Computed values

Ta2CN (P63/mmc)
functional: r²SCAN
ΔEf: -0.9 eV per atom